the reaction Co(CO)3(NO)(g) + Si2H6(g) → CoSi2(s) + 3 CO(g) + 1/2 H2(g) + NH3(g) + H2O(g) by rev-vdW-DF2 (remark: this method missed its lab check, putting depositions too far uphill) → electronic reaction energy -2.25 eV, reaction free energy with each gas at 1 bar (200 °C) -4.10 eV, reaction free energy with each gas at 1 bar (300 °C) -4.52 eV, reaction free energy with each gas at 1 bar (400 °C) -4.94 eV
the reaction Rh(acac)(CO)2(g) + 6 HCOOH(g) → Rh(s) + 13 CO(g) + 13/2 H2(g) + 3 H2O(g), acac: acetylacetonate by optB88-vdW//rev-vdW-DF2 (remark: this method missed its lab check, putting depositions too far uphill) → electronic reaction energy 13.43 eV, reaction free energy with each gas at 1 bar (200 °C) 0.89 eV, reaction free energy with each gas at 1 bar (300 °C) -1.29 eV, reaction free energy with each gas at 1 bar (400 °C) -3.46 eV
reaction Ti(CH3CH(CH3)O)4(g) + 3/2 [AlCl3]2(g) + 5/2 H2(g) → Al3Ti(s) + 4 CH3C(CH3)O(g) + 9 HCl(g) by optB88-vdW//rev-vdW-DF2 (remark: this method missed its lab check, putting depositions too far uphill) → electronic reaction energy 17.63 eV, reaction free energy with each gas at 1 bar (200 °C) 11.03 eV, reaction free energy with each gas at 1 bar (300 °C) 9.81 eV, reaction free energy with each gas at 1 bar (400 °C) 8.60 eV
reaction 3 MoO2Br2(g) + 4 CO(g) → Mo(s) + 2 MoOBr3(g) + 4 CO2(g) by rev-vdW-DF2 (remark: this method missed its lab check, putting depositions too far uphill) → electronic reaction energy -2.55 eV, reaction free energy with each gas at 1 bar (200 °C) -1.41 eV, reaction free energy with each gas at 1 bar (300 °C) -1.22 eV, reaction free energy with each gas at 1 bar (400 °C) -1.05 eV
the reaction 2 Ir(CH2CHCH2)(CO)3(g) + 11 AlH3(N(CH3)3)(g) → Ir2Al9(s) + 2 AlH2(CH2CHCH2)(g) + 11 N(CH3)3(g) + 6 CO(g) + 29/2 H2(g) by rev-vdW-DF2 (remark: this method missed its lab check, putting depositions too far uphill) → electronic reaction energy -0.21 eV, reaction free energy with each gas at 1 bar (200 °C) -13.54 eV, reaction free energy with each gas at 1 bar (300 °C) -16.09 eV, reaction free energy with each gas at 1 bar (400 °C) -18.65 eV
the reaction Ti(C6H6)2(g) + 2 SiH2Cl2(g) → TiSi2(s) + 2 C6H6(g) + 4 HCl(g) by optB88-vdW//rev-vdW-DF2 (remark: this method missed its lab check, putting depositions too far uphill) → electronic reaction energy 1.64 eV, reaction free energy with each gas at 1 bar (200 °C) -0.16 eV, reaction free energy with each gas at 1 bar (300 °C) -0.52 eV, reaction free energy with each gas at 1 bar (400 °C) -0.88 eV
reaction 1/2 [IrCl3]2(g) + 3/2 SiH(CH3)3(g) → Ir(s) + 3/2 SiCl(CH3)3(g) + 3/2 HCl(g) by rev-vdW-DF2 (remark: this method missed its lab check, putting depositions too far uphill) → electronic reaction energy -3.45 eV, reaction free energy with each gas at 1 bar (200 °C) -4.04 eV, reaction free energy with each gas at 1 bar (300 °C) -4.16 eV, reaction free energy with each gas at 1 bar (400 °C) -4.27 eV
reaction Ru(PF3)5(g) + 15 H2O(g) → Ru(s) + 15/2 O2(g) + 5 PH3(g) + 15 HF(g) by RPBE//rev-vdW-DF2 (remark: this method missed its lab check, putting depositions too far uphill) → electronic reaction energy 42.08 eV, reaction free energy with each gas at 1 bar (200 °C) 32.09 eV, reaction free energy with each gas at 1 bar (300 °C) 30.40 eV, reaction free energy with each gas at 1 bar (400 °C) 28.71 eV
reaction [RuCl2(CO)3]2(g) + 13 SiH2Cl2(g) → Ru2Si3(s) + 10 SiHCl3(g) + 6 CO(g) + 8 H2(g) by RPBE//rev-vdW-DF2 (remark: this method missed its lab check, putting depositions too far uphill) → electronic reaction energy -0.60 eV, reaction free energy with each gas at 1 bar (200 °C) -6.84 eV, reaction free energy with each gas at 1 bar (300 °C) -7.99 eV, reaction free energy with each gas at 1 bar (400 °C) -9.15 eV
reaction ScCp3(g) + 3 Al(CH3CH(CH2)CH3)3(g) → Al3Sc(s) + 3 CpH(g) + 3 CH3CH(CH3)CH3(g) + 6 CH3C(CH2)CH3(g) by rev-vdW-DF2 (remark: this method missed its lab check, putting depositions too far uphill) → electronic reaction energy 3.43 eV, reaction free energy with each gas at 1 bar (200 °C) -2.98 eV, reaction free energy with each gas at 1 bar (300 °C) -4.21 eV, reaction free energy with each gas at 1 bar (400 °C) -5.43 eV
reaction MoOCl4(g) + 5 SiH3N(CH3)2(g) → MoSi2(s) + 5 CH3NCH2(g) + 2 SiCl2(g) + SiO(g) + 10 H2(g) by r²SCAN+rVV10//rev-vdW-DF2 (remark: this method missed its lab check, putting depositions too far uphill) → electronic reaction energy 8.95 eV, reaction free energy with each gas at 1 bar (200 °C) 0.31 eV, reaction free energy with each gas at 1 bar (300 °C) -1.21 eV, reaction free energy with each gas at 1 bar (400 °C) -2.75 eV
the reaction 3 Rh(acac)3(g) + 4 SiH3N(CH3)2(g) → Rh3Si4(s) + 4 CH3NCH2(g) + 9 CH3CCH(g) + 63/8 CH2CO(g) + 9/4 CO2(g) + 8 H2(g) + 45/8 H2O(g), acac: acetylacetonate by optB88-vdW//rev-vdW-DF2 (remark: this method missed its lab check, putting depositions too far uphill) → electronic reaction energy 29.37 eV, reaction free energy with each gas at 1 bar (200 °C) 4.05 eV, reaction free energy with each gas at 1 bar (300 °C) -0.59 eV, reaction free energy with each gas at 1 bar (400 °C) -5.20 eV
the reaction Ni(iPr-amd)2(g) + 2 SiH4(g) → NiSi2(s) + 2 CH3CH(CH3)NCCH2(g) + 2 CH3CN(g) + C2H2(g) + 8 H2(g), iPr-amd: N,N'-diisopropylacetamidinate by RPBE//rev-vdW-DF2 (remark: this method missed its lab check, putting depositions too far uphill) → electronic reaction energy 5.58 eV, reaction free energy with each gas at 1 bar (200 °C) -2.71 eV, reaction free energy with each gas at 1 bar (300 °C) -4.14 eV, reaction free energy with each gas at 1 bar (400 °C) -5.59 eV
reaction Ru(dmbd)(CO)3(g) + 3 [AlH(CH3)2]2(g) → RuAl6(s) + dmbd(g) + 3 CO(g) + 6 CH3(g) + 6 CH4(g), dmbd: 2,3-dimethylbutadiene by RPBE//rev-vdW-DF2 (remark: this method missed its lab check, putting depositions too far uphill) → electronic reaction energy 7.67 eV, reaction free energy with each gas at 1 bar (200 °C) -0.01 eV, reaction free energy with each gas at 1 bar (300 °C) -1.52 eV, reaction free energy with each gas at 1 bar (400 °C) -3.00 eV
reaction of gaseous WCl6 with 5 SiH2Cl2(g) to give solid WSi2, 3 SiCl2(g) and 10 HCl(g) by optB88-vdW//rev-vdW-DF2 (remark: this method missed its lab check, putting depositions too far uphill) → electronic reaction energy 8.22 eV, reaction free energy with each gas at 1 bar (200 °C) 3.31 eV, reaction free energy with each gas at 1 bar (300 °C) 2.35 eV, reaction free energy with each gas at 1 bar (400 °C) 1.40 eV
reaction CoH(PF3)4(g) + AlH3(N(CH3)3)(g) → CoAl(s) + N(CH3)3(g) + 4 PF3(g) + 2 H2(g) by rev-vdW-DF2 (remark: this method missed its lab check, putting depositions too far uphill) → electronic reaction energy 0.90 eV, reaction free energy with each gas at 1 bar (200 °C) -2.87 eV, reaction free energy with each gas at 1 bar (300 °C) -3.58 eV, reaction free energy with each gas at 1 bar (400 °C) -4.29 eV
the reaction 3 MoI4(g) + 1/2 Si2Cl6(g) + 3/2 H2(g) → Mo3Si(s) + 6 I2(g) + 3 HCl(g) by optB88-vdW//rev-vdW-DF2 (remark: this method missed its lab check, putting depositions too far uphill) → electronic reaction energy 4.81 eV, reaction free energy with each gas at 1 bar (200 °C) 2.62 eV, reaction free energy with each gas at 1 bar (300 °C) 2.19 eV, reaction free energy with each gas at 1 bar (400 °C) 1.77 eV
reaction WCl5(g) → W(s) + 5/2 Cl2(g) by RPBE//rev-vdW-DF2 (remark: this method missed its lab check, putting depositions too far uphill) → electronic reaction energy 5.06 eV, reaction free energy with each gas at 1 bar (200 °C) 4.17 eV, reaction free energy with each gas at 1 bar (300 °C) 4.01 eV, reaction free energy with each gas at 1 bar (400 °C) 3.84 eV
reaction Co(acac)2(g) + SiHCl3(g) → CoSi(s) + 2/3 CH2CCHCCH(g) + 4/3 C2H4(g) + 4 CO(g) + 2 H2(g) + 3 HCl(g), acac: acetylacetonate by RPBE//rev-vdW-DF2 (remark: this method missed its lab check, putting depositions too far uphill) → electronic reaction energy 8.52 eV, reaction free energy with each gas at 1 bar (200 °C) 1.01 eV, reaction free energy with each gas at 1 bar (300 °C) -0.33 eV, reaction free energy with each gas at 1 bar (400 °C) -1.67 eV
the reaction TaI5(g) + 13/2 SiH3Cl(g) → TaSi2(s) + 5/4 SiI4(g) + 13/4 SiH2Cl2(g) + 13/2 H2(g) by RPBE//rev-vdW-DF2 (remark: this method missed its lab check, putting depositions too far uphill) → electronic reaction energy -1.29 eV, reaction free energy with each gas at 1 bar (200 °C) -3.00 eV, reaction free energy with each gas at 1 bar (300 °C) -3.32 eV, reaction free energy with each gas at 1 bar (400 °C) -3.64 eV
reaction Nb(CH3)3Cl2(g) + 3 SiH4(g) → NbSi2(s) + SiCl2(g) + 9/2 H2(g) + 3 CH4(g) by RPBE//rev-vdW-DF2 (remark: this method missed its lab check, putting depositions too far uphill) → electronic reaction energy -3.13 eV, reaction free energy with each gas at 1 bar (200 °C) -5.32 eV, reaction free energy with each gas at 1 bar (300 °C) -5.78 eV, reaction free energy with each gas at 1 bar (400 °C) -6.24 eV
reaction 3 NiSi(s) + Ni(PF3)4(g) → 2/3 Ni5P4(s) + 2/3 NiP2(s) + 3 SiF4(g) by RPBE//rev-vdW-DF2 (remark: this method missed its lab check, putting depositions too far uphill) → electronic reaction energy -8.33 eV, reaction free energy with each gas at 1 bar (200 °C) -9.56 eV, reaction free energy with each gas at 1 bar (300 °C) -9.80 eV, reaction free energy with each gas at 1 bar (400 °C) -10.02 eV
reaction 15 CoSi2(s) + Co(EtCp)2(g) → 16 CoSi(s) + 14 SiC(s) + 9 H2(g) by r²SCAN+rVV10//rev-vdW-DF2 (remark: this method missed its lab check, putting depositions too far uphill) → electronic reaction energy -6.33 eV, reaction free energy with each gas at 1 bar (200 °C) -11.62 eV, reaction free energy with each gas at 1 bar (300 °C) -12.33 eV, reaction free energy with each gas at 1 bar (400 °C) -13.03 eV
reaction 3 Ir(CH2CHCH2)3(g) + 10 SiH3Cl(g) → Ir3Si5(s) + 9 CH3CHCH2(g) + 5 SiCl2(g) + 21/2 H2(g) by RPBE//rev-vdW-DF2 (remark: this method missed its lab check, putting depositions too far uphill) → electronic reaction energy -6.34 eV, reaction free energy with each gas at 1 bar (200 °C) -14.41 eV, reaction free energy with each gas at 1 bar (300 °C) -16.06 eV, reaction free energy with each gas at 1 bar (400 °C) -17.71 eV
reaction 2 Co(iPr-amd)2(g) + 9 Al(N(CH3)2)3(g) → Co2Al9(s) + 17 CH3CHCH2(g) + 35 HCN(g) + 93/2 H2(g), iPr-amd: N,N'-diisopropylacetamidinate by RPBE//rev-vdW-DF2 (remark: this method missed its lab check, putting depositions too far uphill) → electronic reaction energy 65.26 eV, reaction free energy with each gas at 1 bar (200 °C) -9.33 eV, reaction free energy with each gas at 1 bar (300 °C) -22.06 eV, reaction free energy with each gas at 1 bar (400 °C) -34.86 eV
reaction Ir(CH2CHCH2)3(g) + AlI3(g) + 3/2 H2(g) → IrAl(s) + 3 CH3CHCH2(g) + 3/2 I2(g) by r²SCAN+rVV10//rev-vdW-DF2 (remark: this method missed its lab check, putting depositions too far uphill) → electronic reaction energy -1.38 eV, reaction free energy with each gas at 1 bar (200 °C) -2.24 eV, reaction free energy with each gas at 1 bar (300 °C) -2.46 eV, reaction free energy with each gas at 1 bar (400 °C) -2.67 eV
reaction Ru(C6H6)(chd)(g) + Al(CH3)3(g) + 3/14 H2(g) → RuAl(s) + chd(g) + 8/7 C6H6(g) + 15/7 CH4(g), chd: 1,3-cyclohexadiene by rev-vdW-DF2 (remark: this method missed its lab check, putting depositions too far uphill) → electronic reaction energy -3.21 eV, reaction free energy with each gas at 1 bar (200 °C) -4.21 eV, reaction free energy with each gas at 1 bar (300 °C) -4.43 eV, reaction free energy with each gas at 1 bar (400 °C) -4.63 eV
reaction 49/6 NiAl(s) + Ni(CO)4(g) → 11/6 Ni5Al3(s) + 4/3 Al2O3(s) + 4 C(s) by optB88-vdW//rev-vdW-DF2 (remark: this method missed its lab check, putting depositions too far uphill) → electronic reaction energy -14.27 eV, reaction free energy with each gas at 1 bar (200 °C) -12.24 eV, reaction free energy with each gas at 1 bar (300 °C) -11.84 eV, reaction free energy with each gas at 1 bar (400 °C) -11.44 eV
the reaction 1/2 Ir(s) + H2O2(g) → 1/2 IrO2(s) + H2O(g) by optB88-vdW//rev-vdW-DF2 (remark: not checked against measurements) → electronic reaction energy -2.54 eV, reaction free energy with each gas at 1 bar (200 °C) -2.40 eV, reaction free energy with each gas at 1 bar (300 °C) -2.37 eV, reaction free energy with each gas at 1 bar (400 °C) -2.34 eV
reaction 1/5 Mo3Si(s) + MoBr4(g) → 8/5 MoBr2(s) + 1/5 SiBr4(g) by r²SCAN+rVV10//rev-vdW-DF2 (remark: this method missed its lab check, putting depositions too far uphill) → electronic reaction energy -2.16 eV, reaction free energy with each gas at 1 bar (200 °C) -1.15 eV, reaction free energy with each gas at 1 bar (300 °C) -0.96 eV, reaction free energy with each gas at 1 bar (400 °C) -0.76 eV
reaction Ni(PF3)4(g) + 3/2 AlH(CH3)2(g) → NiAl(s) + 1/2 Al(CH3)3(g) + 4 PF3(g) + 3/2 CH4(g) by optB88-vdW//rev-vdW-DF2 (remark: this method missed its lab check, putting depositions too far uphill) → electronic reaction energy -0.92 eV, reaction free energy with each gas at 1 bar (200 °C) -3.26 eV, reaction free energy with each gas at 1 bar (300 °C) -3.72 eV, reaction free energy with each gas at 1 bar (400 °C) -4.17 eV
the reaction 7/3 IrAl(s) + IrCl(CO)3(g) → Al2O3(s) + 1/3 AlCl3(s) + 10/3 Ir(s) + 3 C(s) by r²SCAN+rVV10//rev-vdW-DF2 (remark: this method missed its lab check, putting depositions too far uphill) → electronic reaction energy -9.87 eV, reaction free energy with each gas at 1 bar (200 °C) -8.20 eV, reaction free energy with each gas at 1 bar (300 °C) -7.87 eV, reaction free energy with each gas at 1 bar (400 °C) -7.54 eV